Task: estimate the r²SCAN ΔSCF result for Pt at an interstitial site in wurtzite gallium nitride (charge +4, atom: N with 3 Ga at 1.95 to 2.00 Å and 1 Pt at 2.08 Å, 2.1 Å from the defect) (remark: such values missed their lab check).
Answer: N 1s core-level binding energy shift from the defect-free crystal 1.72 eV, initial-state component of the nitrogen 1s XPS chemical shift, referenced to the defect-free host 2.13 eV and final-state term of the N 1s CLS (referenced to the defect-free bulk) -0.41 eV

Q: What does HSE06 ΔSCF on r²SCAN+rVV10 geometries give for an N atom (bonded to 2 C and Hf; N-C 1.45 to 1.46 Å, N-Hf 2.09 Å) of intact adsorbed HfCp(NMe2)3 on amorphous SiO2 with 4.1 F per nm² (coverage 0.69 per nm²) (remark: not checked against measurements; one small patch, and a learned potential made the glass; the surface is metastable, as it has a lower form)?
A: The core-level shift of N 1s, referenced to N bonded to 2 C and Hf in isolated HfCp(NMe2)3, mean of 3 such atoms is 0.48 eV.

Task: estimate the r²SCAN ΔSCF on HSE06 geometries result for an N atom (bonded to 3 Si at 1.65 to 1.78 Å; 2.8 Å from the defect's centre; 3.7 Å into the amorphous Si3N4 from the other interface) at an N vacancy (charge +1; 4.3 Å into the amorphous Si3N4 from the interface) in a stack of Si₃N₄/Si(001) (remark: atoms' shifts narrowly missed their lab check; one small model of the interface).
Answer: ΔEB(N 1s) referenced to the average line position inside the a-Si₃N₄ layer without the defect 1.43 eV

Task: estimate the r²SCAN ΔSCF on r²SCAN+rVV10 geometries result for an N atom (bonded to 2 H and N, and to Hf of the surface) of intact adsorbed N2H4 on hydroxylated monoclinic HfO2(001), with 7.6 bridging OH per nm² (coverage 0.95 per nm²) (remark: not checked against measurements).
Answer: chemical shift ΔEb of the nitrogen 1s binding energy relative to nitrogen bonded to 2 hydrogen atoms and to nitrogen in N₂H₄ vapour 0.32 eV, initial-state contribution to the N 1s core-level shift relative to N bonded to 2 H and N in gas-phase N₂H₄ 2.22 eV and N 1s final-state shift vs. N with 2 H and one N as nearest neighbors in N₂H₄ vapor -1.90 eV